We ran harmonic transition-state theory on RPBE//rev-vdW-DF2 on HCOOH(a) → HCOO(a) + H(a) on the Rh(111) surface with a preadsorbed chlorine density of 6.0 atoms/nm² (1.01 nm² of surface per periodic cell) (remark: any barrier to entering the layer is left out) and found that its log₁₀ of the reaction probability per gas-surface collision at 300 °C, without blocking by the layer is -9.7.
When NH3(a) → NH2(a) + H(a) on the Mo(110) surface with a preadsorbed fluorine density of 7.1 atoms/nm² (1.12 nm² of surface per periodic cell) is calculated with harmonic transition-state theory on rev-vdW-DF2 (remark: this method missed its lab check on clean surfaces' barriers; the barrier may be too high, as the path starts above the reactants' lowest state; the layer rearranges into a higher form than its reference, and a lower one may exist; any barrier to entering the layer is left out), the log₁₀ of the reaction probability per gas-surface collision at 300 °C, without blocking by the layer is -1.8.
We ran harmonic transition-state theory on RPBE//rev-vdW-DF2 on the reaction Ru(PhEt)(chd)* → Ru(cyclo[C(CHCH3)CHCHCHCHCH])(chd)* + H* on Ru(0001) precovered with 5.0 H per nm² (1.59 nm² cell, PhEt: ethylbenzene, chd: 1,3-cyclohexadiene) (remark: the search may have missed a lower arrangement of the layer; any barrier to entering the layer is left out; may be too fast, as any rise to the separated fragments isn't counted) and found that its log₁₀ of the reaction probability per gas-surface collision at 300 °C, without blocking by the layer is -12.4.
We ran harmonic transition-state theory on RPBE//rev-vdW-DF2 on (CH3)2NNH2* dissociation into N(CH3)2* and NH2* on F-precovered Ir(111) (11.6 F/nm²) (1.03 nm² of surface per periodic cell) (remark: any barrier to entering the layer is left out; may be too fast, as any rise to the separated fragments isn't counted) and found that its log₁₀ of the reaction probability per gas-surface collision at 300 °C, without blocking by the layer is 0.0.
We ran harmonic transition-state theory on r2SCAN+rVV10//rev-vdW-DF2 on the reaction Cu(acac)2* → Cu(acac)* + acac* on Al-terminated θ-CuAl2(001) precovered with 5.5 CH3 per nm² (1.83 nm² cell, acac: acetylacetonate) (remark: the same calculation in rev-vdW-DF2 missed its lab check on clean surfaces' barriers; the saddle has no imaginary mode on a rigid slab; the surface itself rearranges; the layer rearranges into a higher form than its reference, and a lower one may exist; may be too fast, as any rise to the separated fragments isn't counted) and found that its log₁₀ of the reaction probability per gas-surface collision at 300 °C, without blocking by the layer is 0.0.